First-principles data

1. BaCd2P2 (P-3m1), light: sun, lifetime: 1, gap: HSE06, bands: semilocal: AMSET (on r2SCAN's bands) electron drift mobility in the PV cell 269.3 cm² V⁻¹ s⁻¹, hole mobility in the cell 73.7 cm² V⁻¹ s⁻¹